Simulation summary

compound; case; method; remark; result; lab value
cubic NdSe (100) on triclinic HfZrO4 (101) [baddeleyite (-101)]; -; r²SCAN+rVV10 with HSE06 band edges; "this method failed a lab check: a barrier's change between two metals on one substrate; 4f levels left out"; "n-type Schottky barrier 0.95 eV; p-type Schottky barrier 4.42 eV"; -
TaIr/O-terminated diamond (111) stack; -; r²SCAN with HSE06 band edges; this method failed its lab check; "n-type Schottky barrier 3.90 eV; p-type Schottky barrier 1.39 eV"; -
Pnma GeSe(100) on P-4m2 HgCdTe2(100) [zincblende (110)]; -; r²SCAN+rVV10; -; "work of separation per unit area 0.24 J/m^2; shortest interfacial contact distance 3.23 Å; interfacial dipole shift 0.18 eV"; -
orthorhombic LaScO3 (100)/cubic Ir (100); -; r²SCAN+rVV10; "an idealized interface; this method failed its lab check"; "relaxed-ion inverse interface capacitance 0.2 m²/F; relaxed-ion equivalent oxide thickness change ΔEOT 0.1 Å"; -
β-Al0.25Ga1.75O3/β-Al0.75In0.25GaO3 on β-Al0.25Ga1.75O3(−201); -; a dielectric-dependent hybrid with spin–orbit coupling; -; "conduction band discontinuity ΔE_c (positive if higher in β-Al0.75In0.25GaO3) 0.337 eV; calculated E_g(β-Al0.25Ga1.75O3) 5.306 eV; calculated E_g(β-Al0.75In0.25GaO3) 5.570 eV"; -
crystalline CdRh on amorphous HfO2; -; r²SCAN with HSE06 band edges; "a learned potential made the glass; doubtful"; p-type Schottky barrier 3.306 eV; -
cubic VH2 (111)/rhombohedral YOF (0001); -; r²SCAN+rVV10; this method failed a lab check: work of separation; work of separation per unit area 0.32 J/m^2; -
GaP0.8125Sb0.1875/GaP on GaP(001); -; HSE06 with spin–orbit coupling; -; "conduction band discontinuity ΔE_c (positive if higher in GaP) 0.139 eV; valence band discontinuity ΔE_v (positive if higher in GaP0.8125Sb0.1875) 0.639 eV; calculated E_g(GaP0.8125Sb0.1875) 1.440 eV; calculated E_g(GaP) 2.218 eV"; -
hexagonal BaAg5 (0001)/monoclinic ScAl3N4 (010) [wurtzite (11-20)]; -; r²SCAN+rVV10; -; "shortest interfacial contact distance 2.39 Å; interfacial dipole shift 0.97 eV"; -
Mo2N on O-terminated diamond(001); -; r²SCAN with HSE06 band edges; this method failed its lab check; "n-type Schottky barrier 3.59 eV; p-type Schottky barrier 1.71 eV"; -
cubic Ir (100)/α-Bi2Ti4O11 (100); -; r²SCAN+rVV10; this method failed a lab check: work of separation; work of separation per unit area 0.73 J/m^2; -
TiSi2 (111) (Fddd)/hexagonal WSe2 (0001); -; r²SCAN+rVV10; -; "shortest interfacial contact distance 3.04 Å; interfacial dipole shift 0.15 eV"; -
P42/nmc HfO2(001) on Pmc21 InGaN2(100) [wurtzite (11-20)]; -; r²SCAN+rVV10 with HSE06 band edges; -; "valence band discontinuity ΔE_v (positive if higher in HfO2) -2.03 eV; conduction band discontinuity ΔE_c (positive if higher in HfO2) 2.68 eV"; -
B in place of Si at the interface of CoSi2(001) on Si(001), sevenfold; 1.69×10¹⁴ per cm²; HSE06; "another sort of site lies lower; the contact is strongly strained; an idealized interface; the same calculation in r2SCAN failed its lab check"; "ΔE vs. main interface site (Si site, Si interior) 0.48 eV; energy at the substitutional site in the third Si atomic layer relative to the main interface site 0.02 eV; dopant energy on the Si lattice site in the second Si atomic layer from the interface, relative to the primary interface site 0.00 eV; E_rel (replacing Co, CoSi2 atomic layer 3, ref. main interface site) -0.89 eV; energy for Si-site substitution in the CoSi2 interior with respect to the main interfacial site 1.21 eV"; -
Pd(111) on TiSi2(111) (C49 structure); -; r²SCAN+rVV10; this method failed its lab check; "interface separation energy 4.16 J/m^2; work of adhesion W_ad (at most 2γ_metal) 3.78 J/m^2; θ_c 0 deg"; -
tetragonal InGaSb2 (100) [zincblende (110)]/cubic GaSb (110) heterojunction; -; r²SCAN+rVV10 with HSE06 band edges; not checked against measurements; "valence band discontinuity ΔE_v (positive if higher in InGaSb2) 0.10 eV; conduction band discontinuity ΔE_c (positive if higher in InGaSb2) -0.40 eV"; -
Cd/CdTe (001) stack; -; r²SCAN with HSE06 band edges; "this method failed a lab check: a barrier's change between two contacts on one III–V crystal; this method failed a lab check: a barrier's change between two nitrides or other such compounds on Si or Ge"; "n-type Schottky barrier 0.18 eV; p-type Schottky barrier 1.06 eV"; Cd on CdTe: Schottky barrier for holes = 1.18 eV
orthorhombic PtSi (011)/orthorhombic IrGe (011); -; r²SCAN+rVV10; -; "work of separation per unit area 3.59 J/m^2; shortest interfacial contact distance 2.34 Å; contact potential difference 0.23 eV"; -
Cmc21 SrBi2Ta2O9(100) on I-42d ZnSiAs2(100); -; r²SCAN+rVV10; -; "work of separation per unit area 1.08 J/m^2; shortest interfacial contact distance 1.62 Å; interfacial dipole shift 1.11 eV"; -
YPt3 on SiGe(001); -; r2SCAN; -; interfacial energy σ -0.33 J/m^2; -
tetragonal ZnGeP2 (110)/tetragonal Ga2AsP (112) [zincblende (110)], fit 3; -; r²SCAN+rVV10; -; "work of separation per unit interface area 1.91 J/m^2; shortest interfacial contact distance 2.34 Å; potential step due to the interface dipole 0.15 eV"; -
CsCl-type NdZn (110)/trigonal Rb2PtC2 (10-10); -; r²SCAN+rVV10; -; "shortest interfacial contact distance 3.16 Å; interfacial dipole shift 2.92 eV"; -
P63/mmc Os(10-10) on I4/mmm Ba2SnO4(001); -; r²SCAN+rVV10 with HSE06 band edges; this method failed a lab check: a barrier's change between two metals on one substrate; "n-type Schottky barrier 0.71 eV; p-type Schottky barrier 3.72 eV"; -
crystalline AlCr/a-ZrO2 stack, interfacial oxygen 4.5 nm⁻²; -; r2SCAN; "a learned potential made the glass; this method failed its lab check"; effective metal work function 3.676 eV; -